HSE06 predicts that the complex formed by lanthanum substituting for aluminum and a missing oxygen atom in α-Al2O3 (charge -1, spin 1/2, about C1 symmetry, nucleus: O with 4 Al at 1.85 to 1.97 Å, 3.62 Å from the atom with the most spin) has a smallest-magnitude principal value of the ¹⁷O hyperfine tensor of -43.8 MHz, a principal component of A(¹⁷O) with the second-largest magnitude of -43.9 MHz, an oxygen-17 hyperfine interaction tensor eigenvalue farthest from zero of -55.1 MHz and a core-polarisation term of the isotropic ¹⁷O HFCC of 2.04 MHz.

HSE06 predicts that Mg on Hf's site next to interstitial H in HfO2 in Pca21 (charge 0, spin 1/2, about C1 symmetry, nucleus: O with 3 Hf at 2.02 to 2.21 Å, 2.6 Å from the atom with the most spin) (remark: this charge is never the stable one; the electron may be partly the host's own) has a smallest-magnitude principal value of the ¹⁷O hyperfine tensor of -1.27 MHz, a principal component of A(¹⁷O) with the second-largest magnitude of -1.48 MHz, an oxygen-17 hyperfine interaction tensor eigenvalue farthest from zero of -35.8 MHz and a core-polarisation term of the isotropic ¹⁷O HFCC of 9.56 MHz.